V2CrS4Se2 (P3m1), Br substituting for Se (site 2 of 2), 1 in 8 by BEEF-vdW (remark: doubtful) -> ΔE_sub 0.5 eV
GaZn2AgSe4 (Pm), Cd on the Ga site, 1 in 4 by HSE06 hybrid DFT -> ΔE_sub 0.5 eV
KNaCd2Sb2 (P-3m1), Cs substituting for K, 1 in 4 by optB88-vdW (remark: doubtful: it includes the strain energy of another functional's geometry) -> ΔE_sub -0.1 eV
V10Si6C (P-31m), Ta substituting for V (site 3 of 3), 1 in 20 by DFT (PBEsol) -> ΔE_sub -0.1 eV
Nb2AuC (R-3m), Cd substituting for Au, 1 in 7 by HSE06 hybrid DFT -> ΔE_sub 0.3 eV
B3As2Sb (I-4m2), Ge on the As site, 1 in 10 by r2SCAN meta-GGA -> ΔE_sub 0.9 eV
Sc2Te3 (P-1), Bi substituting for Te (4-fold site), 1 in 18 by HSE06 hybrid DFT -> ΔE_sub 2.4 eV
AlLa2Si (Pmc21), Pb on the Si site, 1 in 8 by r2SCAN meta-GGA -> ΔE_sub 0.3 eV
beta-ZrSi (Cmcm), Sn substituting for Si, 1 in 12 by PET-MAD-S 1.6 (machine-learned potential) -> ΔE_sub 1.6 eV
ZnLi2Si (P-3m1), Al on the Zn site, 1 in 18 by BEEF-vdW (remark: doubtful) -> ΔE_sub 0.3 eV
NiSrGe3 (I4mm), Fe on the Ni site, 1 in 5 by r2SCAN-L (remark: doubtful: it includes the strain energy of another functional's geometry) -> ΔE_sub 1.0 eV
Sn6Rh4La (I-42m), Pb on the Sn site (site 1 of 2), 1 in 18 by MACE-MPA-0 (machine-learned potential) -> ΔE_sub 0.7 eV
thortveitite-type Sc2Ge2O7, Sn on the Ge site, 1 in 6 by SevenNet-l3i5 (machine-learned potential) -> ΔE_sub 1.0 eV
fluorite-type Sn2Pt, Ir on the Pt site, 1 in 8 by HSE06 hybrid DFT (remark: doubtful: it includes the strain energy of another functional's geometry) -> ΔE_sub 0.2 eV
YClBr2 (C2/m), Se on the Br site, 1 in 16 by rVV10 -> ΔE_sub 2.6 eV
SnAu2BaS4 (C2221), In on the Sn site, 1 in 4 by r2SCAN meta-GGA -> ΔE_sub 0.2 eV